Calculated properties

Crystal & Symmetry & Theory & DOS at E_F [per eV per atom] \\
\hline
Au7In2Ga2 & C2/m & DFT (r2SCAN) & 0.25 \\
Ba2RhCu & R3m & r2SCAN+rVV10 & 0.33 \\
Y3Ag2Ge4 & C2/m & DFT (r2SCAN) & 0.31 \\
CoTeS & P3m1, No. 156 & r2SCAN+rVV10 & 0.46 \\
PdSn4 & Ccce, No. 68 & DFT (r2SCAN) & 0.32 \\
Y6Te2S & C2/m, No. 12 & r2SCAN+rVV10 & 0.75 \\
Hf3Pd7 & C2/m, No. 12 & DFT (r2SCAN) & 0.49 \\
Pt2Ag7Au2 & C2/m, No. 12 & DFT (r2SCAN) & 0.29 \\
CeNi2Si2 & I4/mmm, No. 139 & DFT (r2SCAN) & 0.74 \\
Ca2Zn6Si3 & P-62m, No. 189 & DFT (r2SCAN) & 0.19 \\
V4Ni2P3 & Amm2, No. 38 & DFT (r2SCAN) & 0.45 \\
Zr5Zn3 & P4/mmm & DFT (r2SCAN) & 0.78 \\